DFT results

1. gas-phase ion-pair formation e⁻ + SiMeCl3 → SiCl3⁻ + CH3⁺ + e⁻: ωB97M-V//ωB97X-D3(BJ) (remark: not checked against measurements) reaction threshold energy from thermochemistry at 0 K 10.79 eV
2. a-SiO2 surface at a coverage of 4.1 OH/nm², band of the symmetric C-H stretch of CH3 bonded to N (4 modes per cell) at the reacting site before the step O-H* + O-Hf(C5H5)(NMe2)2* → (O)2Hf(C5H5)(NMe2)* + HNMe2 (earlier: HfCp(NMe2)3 binds at O-H and loses NMe2 as HNMe2), 1.5 nm² cell: PBEsol (remark: not checked against measurements; one small patch, and a learned potential made the glass; rough, from few k-points) sum of the two in-plane components of the infrared intensity per cell 270 km/mol
3. clean Si(001)-2x1, reaction Si2H6(g) → Si2H5* + H* (dissociative adsorption; Si2H5 goes to the Ge atom and H to the Si atom) at neighbouring atoms of two dimers in one row (bare Si and bare Ge), 2.36 nm² cell: rev-vdW-DF2//r2SCAN+rVV10 (remark: not checked against measurements; a state with two lone dangling bonds may have a lower, spin-polarized form) E(product) − E(separated reactants) -1.62 eV
4. interstitial H atom in the vicinity of the a-Al2O3/a-InGaZn4O7 interface, 0.8 Å into the amorphous Al2O3 from interface 1, bonded to 1 O at charge +1, bonded to 1 Ga at charge -1: HISS (remark: one site in one model; shallow levels aren't counted) equilibrium charge state over the entire bandgap of amorphous InGaZn4O7 1 e
5. the reaction SiH* → H* + Si* on Ir(211): optB88-vdW//rev-vdW-DF2 (remark: not checked against measurements) reaction energy at infinite separation of the adsorbed species -0.31 eV
6. formation of MoO(OH)Br2Cl from MoO2Br2 and HCl via gas-phase addition: r2SCAN-D4//ωB97X-D3(BJ) (remark: not checked against measurements; part of the path wasn't followed, so the barrier may be higher) ΔH‡ (298 K, singlet path, vs. separated reactants) 44.1 kJ mol⁻¹
7. amorphous In-Ga-Zn oxide (In:Ga:Zn = 1:4:1), Ga atom (bonded to 5 O; 2.45 Å from the defect) at interstitial H (charge -1; as H on metal; nearest metals Ga at 1.6 Å, Ga at 2.5 Å, In at 2.7 Å, Ga at 2.9 Å and Ga at 3.4 Å): r2SCAN (remark: such values missed their lab check; a learned potential made the glass; usually not the lowest form at this charge) ⁷¹Ga quadrupole coupling constant (C_Q) -19.3 MHz, EFG asymmetry parameter η 0.77
8. clean Si-Co-Si trilayer-terminated CoSi2(111), O atom (in C2CoNO3; bonded to C; one of 2 alike) of reacted Co(CO)3(NO) (split into C2CoNO3 (on Co and Si) and CO (on Co)), coverage 0.91 per nm²: RPBE ΔSCF on r2SCAN+rVV10 geometries (remark: not checked against measurements; other products may be lower) O 1s BE shift (after adding the work function of the surface without adsorbates, reference: O attached to C in Co(CO)3(NO) vapor) -2.18 eV
9. [Sn(NH3)(H2O)5]²⁺(aq), distorted pentagonal pyramidal, singlet: B3LYP-D4/C-PCM with no outer waters Sn–N distance to coordinated ammonia 2.293 Å, distance from Sn to the nearest coordinated water oxygen 2.580 Å, longest Sn–O(H2O) bond 2.626 Å
10. otherwise H-passivated Si(001)-2×1 surface, reaction Cl* + H* → HCl(g) (recombinative desorption; both atoms leave one Si atom) with both atoms from the first of two neighbouring top atoms that aren't dimerised (SiH-Cl and SiH-H), 2.36 nm² cell: RPBE//r2SCAN+rVV10 (remark: not checked against measurements) E_rxn to fully separated products 1.85 eV, surface reaction energy excluding product desorption 1.82 eV, energy required to desorb the gaseous product 0.03 eV
11. monoclinic HfO2, Ru atom occupying a Hf lattice site (Ru_Hf), net spin 2 μB at charge 0 and 1 μB at charge -1: r2SCAN (remark: such barriers missed their lab check, and real ones can be far lower) classical barrier to electron trapping by the defect in charge state 0, from configuration-coordinate curves 0.83 eV, electron capture barrier from Marcus theory (initial charge state 0) 0.82 eV
12. Ga-doped layered hexagonal Al0.67Sc0.33N (50% of cation sites, layers held flat), stress-free, one quasi-random Ga24Sc16Al8N48 cell: r2SCAN+rVV10 (remark: not checked against measurements) energy relative to the wurtzite phase 182.2 meV per formula unit